Simulation summary

Formula  Symmetry  System  Theory  Remark  Result
LuNiSn  Pnma  r²SCAN geometry, b < a < c setting  DFT-PBEsol  -  ballistic-limit conductance per cross-sectional area, current crossing the (111) plane 0.481 ×10¹⁵ S/m²
Y3AlC3  Pmma  r²SCAN geometry, b < a < c setting  hybrid DFT (HSE06)  without dispersion, so weakly bound layers or chains may lie too far apart  ballistic-limit conductance per cross-sectional area, current crossing the (001) plane 0.199 ×10¹⁵ S/m²; ballistic-limit conductance per cross-sectional area, current crossing the (100) plane 0.309 ×10¹⁵ S/m²; ballistic-limit conductance per cross-sectional area, current crossing the (010) plane 0.306 ×10¹⁵ S/m²; ballistic-limit conductance per cross-sectional area, current crossing the (110) plane 0.347 ×10¹⁵ S/m²; ballistic-limit conductance per cross-sectional area, current crossing the (101) plane 0.295 ×10¹⁵ S/m²; ballistic-limit conductance per cross-sectional area, current crossing the (011) plane 0.300 ×10¹⁵ S/m²
gamma-titanium monohydride  P42/mmc  r2SCAN-relaxed structure  DFT (r2SCAN)  the lattice has imaginary phonons at 295 K in one or more functionals  ballistic-limit conductance per cross-sectional area, current crossing the (001) plane 0.692 ×10¹⁵ S/m²; ballistic-limit conductance per cross-sectional area, current crossing the (100) plane 0.349 ×10¹⁵ S/m²; ballistic-limit conductance per cross-sectional area, current crossing the (110) plane 0.352 ×10¹⁵ S/m²; ballistic-limit conductance per cross-sectional area, current crossing the (101) plane 0.501 ×10¹⁵ S/m²; ballistic-limit conductance per cross-sectional area, current crossing the (111) plane 0.451 ×10¹⁵ S/m²
Ni2Ge  Pnma  r2SCAN structure, axes b < a < c  DFT (r2SCAN)  -  ballistic-limit conductance per cross-sectional area, current crossing the (111) plane 0.630 ×10¹⁵ S/m²
Re3N  P-6m2  -  r2SCAN with spin–orbit coupling  not checked against measurements  ballistic-limit conductance per cross-sectional area, current crossing the (0001) plane 0.967 ×10¹⁵ S/m²; ballistic-limit conductance per cross-sectional area, current crossing the (10-10) plane 0.727 ×10¹⁵ S/m²; ballistic-limit conductance per cross-sectional area, current crossing the (11-20) plane 0.737 ×10¹⁵ S/m²; ballistic-limit conductance per cross-sectional area, current crossing the (10-11) plane 0.806 ×10¹⁵ S/m²; direction-averaged specific Sharvin conductance 0.869 ×10¹⁵ S/m²
D019 MoIr3  -  -  RPBE  not checked against measurements  ballistic-limit conductance per cross-sectional area, current crossing the (0001) plane 0.759 ×10¹⁵ S/m²; ballistic-limit conductance per cross-sectional area, current crossing the (10-10) plane 0.749 ×10¹⁵ S/m²; ballistic-limit conductance per cross-sectional area, current crossing the (11-20) plane 0.745 ×10¹⁵ S/m²; ballistic-limit conductance per cross-sectional area, current crossing the (10-11) plane 0.842 ×10¹⁵ S/m²; direction-averaged specific Sharvin conductance 0.802 ×10¹⁵ S/m²
δ-AuSn  P63/mmc  -  hybrid DFT (HSE06)  not checked against measurements  ballistic-limit conductance per cross-sectional area, current crossing the (0001) plane 0.680 ×10¹⁵ S/m²; ballistic-limit conductance per cross-sectional area, current crossing the (10-10) plane 0.708 ×10¹⁵ S/m²; ballistic-limit conductance per cross-sectional area, current crossing the (11-20) plane 0.722 ×10¹⁵ S/m²; ballistic-limit conductance per cross-sectional area, current crossing the (10-11) plane 0.680 ×10¹⁵ S/m²; direction-averaged specific Sharvin conductance 0.684 ×10¹⁵ S/m²
BaPd2As2  P4/mmm  r2SCAN structure  r2SCAN with spin–orbit coupling  -  ballistic-limit conductance per cross-sectional area, current crossing the (001) plane 0.266 ×10¹⁵ S/m²; ballistic-limit conductance per cross-sectional area, current crossing the (100) plane 0.322 ×10¹⁵ S/m²; ballistic-limit conductance per cross-sectional area, current crossing the (110) plane 0.395 ×10¹⁵ S/m²; ballistic-limit conductance per cross-sectional area, current crossing the (101) plane 0.330 ×10¹⁵ S/m²; ballistic-limit conductance per cross-sectional area, current crossing the (111) plane 0.370 ×10¹⁵ S/m²
YWC2  Pnma  r²SCAN geometry, b < a < c setting  LAK  -  ballistic-limit conductance per cross-sectional area, current crossing the (111) plane 0.368 ×10¹⁵ S/m²
CaNi2Ge2  I4/mmm  -  TASK  not checked against measurements  ballistic-limit conductance per cross-sectional area, current crossing the (001) plane 0.614 ×10¹⁵ S/m²; ballistic-limit conductance per cross-sectional area, current crossing the (100) plane 0.797 ×10¹⁵ S/m²; ballistic-limit conductance per cross-sectional area, current crossing the (110) plane 0.773 ×10¹⁵ S/m²; ballistic-limit conductance per cross-sectional area, current crossing the (101) plane 0.797 ×10¹⁵ S/m²; ballistic-limit conductance per cross-sectional area, current crossing the (111) plane 0.781 ×10¹⁵ S/m²; direction-averaged specific Sharvin conductance 0.758 ×10¹⁵ S/m²
Sr3In4Pb  Cmcm  r2SCAN structure, axes a < b < c  hybrid DFT (HSE06)  -  ballistic-limit conductance per cross-sectional area, current crossing the (001) plane 0.0619 ×10¹⁵ S/m²; ballistic-limit conductance per cross-sectional area, current crossing the (100) plane 0.125 ×10¹⁵ S/m²; ballistic-limit conductance per cross-sectional area, current crossing the (010) plane 0.0869 ×10¹⁵ S/m²; ballistic-limit conductance per cross-sectional area, current crossing the (110) plane 0.120 ×10¹⁵ S/m²; ballistic-limit conductance per cross-sectional area, current crossing the (101) plane 0.121 ×10¹⁵ S/m²; ballistic-limit conductance per cross-sectional area, current crossing the (011) plane 0.0812 ×10¹⁵ S/m²
LaCuGe2  Cmcm  crystal structure from r2SCAN, cell edges c, a, b in order of increasing length  DFT-PBEsol  -  ballistic-limit conductance per cross-sectional area, current crossing the (111) plane 0.307 ×10¹⁵ S/m²
K2SrIn7  Cmcm  r2SCAN-optimized geometry with lattice parameters a < b < c  hybrid DFT (HSE06)  -  ballistic-limit conductance per cross-sectional area, current crossing the (111) plane 0.194 ×10¹⁵ S/m²
YNiGe  Pnma  r²SCAN geometry, b < a < c setting  LAK  -  ballistic-limit conductance per cross-sectional area, current crossing the (001) plane 0.370 ×10¹⁵ S/m²; ballistic-limit conductance per cross-sectional area, current crossing the (100) plane 0.414 ×10¹⁵ S/m²; ballistic-limit conductance per cross-sectional area, current crossing the (010) plane 0.590 ×10¹⁵ S/m²; ballistic-limit conductance per cross-sectional area, current crossing the (110) plane 0.543 ×10¹⁵ S/m²; ballistic-limit conductance per cross-sectional area, current crossing the (101) plane 0.399 ×10¹⁵ S/m²; ballistic-limit conductance per cross-sectional area, current crossing the (011) plane 0.552 ×10¹⁵ S/m²
YNi4Si  Cmmm  cell chosen so that a < b  r2SCAN with spin–orbit coupling  not checked against measurements  ballistic-limit conductance per cross-sectional area, current crossing the (111) plane 0.658 ×10¹⁵ S/m²; direction-averaged specific Sharvin conductance 0.668 ×10¹⁵ S/m²
TaNiTe2  Pmna  r2SCAN-optimized geometry, lattice parameters a > b > c  LAK  without dispersion, so weakly bound layers or chains may lie too far apart  ballistic-limit conductance per cross-sectional area, current crossing the (111) plane 0.234 ×10¹⁵ S/m²